Computed values

Y3MnC3 (space group Cmcm) by DFT-r2SCAN → ħω_p 1.71 eV, rms electron group velocity at EF 2.32 ×10⁵ m/s, electrical resistivity times electron MFP 42.8 ×10⁻¹⁶ Ω m², minimum plasma frequency 1.59 eV, ωp,max 1.81 eV, product of bulk resistivity and mean free path (ρ0λ) along the optimal axis 35.8 ×10⁻¹⁶ Ω m²
Zr4Ti2In3C3 (space group C2/c) by DFT-r2SCAN → ħω_p 3.33 eV, rms electron group velocity at EF 5.07 ×10⁵ m/s, electrical resistivity times electron MFP 23.5 ×10⁻¹⁶ Ω m², minimum plasma frequency 1.48 eV, ωp,max 3.95 eV, product of bulk resistivity and mean free path (ρ0λ) along the optimal axis 17.1 ×10⁻¹⁶ Ω m²
V4Ge2C (space group Pbam) by DFT-r2SCAN → ħω_p 2.52 eV, rms electron group velocity at EF 2.20 ×10⁵ m/s, electrical resistivity times electron MFP 19.8 ×10⁻¹⁶ Ω m², minimum plasma frequency 2.08 eV, ωp,max 2.88 eV, product of bulk resistivity and mean free path (ρ0λ) along the optimal axis 17.1 ×10⁻¹⁶ Ω m²
ScCoRh2B (space group P4/mmm) by DFT-r2SCAN → ħω_p 2.64 eV, rms electron group velocity at EF 3.51 ×10⁵ m/s, electrical resistivity times electron MFP 26.4 ×10⁻¹⁶ Ω m², minimum plasma frequency 2.37 eV, ωp,max 3.11 eV, product of bulk resistivity and mean free path (ρ0λ) along the optimal axis 18.4 ×10⁻¹⁶ Ω m²